We ran GGA-PBEsol on the band of the O-H stretch of OH bonded to Si (one mode per cell) at the reacting site before the step Hf-O-H* + ZrCl4 → Hf-O-ZrCl3* + HCl (earlier: HfCl4 binds at O-H and loses Cl as HCl, then H2O replaces the grafted group's Cl with OH, releasing HCl (three times)) on alpha-cristobalite SiO$_2$ (101) surface carrying 4.9 × 10¹⁴ single silanols/cm² (lateral cell size 1.6 nm²) (remark: such values missed their lab check in r2SCAN+rVV10) and found that its band position (harmonic approximation) is 3670 cm⁻¹.